- amorphous In-Ga oxide (In:Ga = 1:5), Ga atom (bonded to 4 O; to 5 O without the defect; 3.94 Å from the defect) at an O vacancy holding one H (charge +1; as H on metal; the missing O was bonded to 1 In and 2 Ga; nearest metals Ga at 1.7 Å, In at 2.2 Å, Ga at 2.8 Å, Ga at 3.0 Å and Ga at 3.3 Å): LAK on r2SCAN geometries (remark: such values missed their lab check; a learned potential made the glass; includes a lasting rearrangement of the glass) ⁷¹Ga quadrupole coupling constant (C_Q) 19.8 MHz